Computed values

When the Al-Ca pair (Al$_\text{Zr}$–Ca$_\text{Zr}$) in monoclinic zirconia (charge -3) is calculated with r²SCAN (remark: such values missed their lab check), the initial-state ΔBE(O 1s) vs. defect-free crystal (single atom at r = 0.9 Å from defect center) is -1.46 eV, the initial-state ΔBE(O 1s) vs. defect-free crystal (single atom at r = 2.2 Å from defect center) is -0.62 eV, the initial-state ΔBE(O 1s) vs. defect-free crystal (single atom at r = 2.4 Å from defect center) is -0.70 eV, the initial-state ΔBE(O 1s) vs. defect-free crystal (single atom at r = 2.5 Å from defect center) is -0.82 eV, the O 1s E$_{B}$(defective) − E$_{B}$(pristine), initial state only, single atom, 3rd highest value of 3 kinds of site at 3.1 Å from the defect centre is -1.02 eV and the oxygen 1s initial-state chemical shift in binding energy, referenced to the perfect lattice, for the atom with the 2nd highest value among 3 distinct kinds lying 3.1 Å from the centre of the defect is -0.76 eV.
When the F-La pair (F$_\text{O}$–La$_\text{Hf}$) in monoclinic hafnium oxide (P2$_{1}$/c) (charge -2, on the O site with 3 Hf at 2.04 to 2.14 Å) is calculated with r²SCAN (remark: such values missed their lab check), the initial-state ΔBE(O 1s) vs. defect-free crystal (single atom at r = 2.4 Å from defect center) is -0.53 eV, the initial-state ΔBE(O 1s) vs. defect-free crystal (single atom at r = 2.6 Å from defect center) is -0.57 eV, the initial-state ΔBE(O 1s) vs. defect-free crystal (single atom at r = 2.7 Å from defect center) is -0.49 eV, the oxygen 1s initial-state core-level shift (CLS) in binding energy with respect to the pristine crystal, for the one atom with the lower value among 2 inequivalent types 2.9 Å from the center of the defect is -0.57 eV, the initial-state O 1s core-level binding energy shift relative to the pristine crystal for an atom 2.9 Å from the defect center (higher value of 2 inequivalent site types at that distance) is -0.09 eV and the initial-state ΔBE(O 1s) vs. defect-free crystal (single atom at r = 3.0 Å from defect center) is -0.53 eV.